Simulation summary

| crystal | case | functional | shortest nonbonded distance from adsorbate O to surface Ge [Å] |
|---|---|---|---|
| EtOH adsorbed on Ge(100)-(2×1), with one H on each dimer atom | coverage 0.78 per nm², intact | r2SCAN+rVV10 | 3.27 |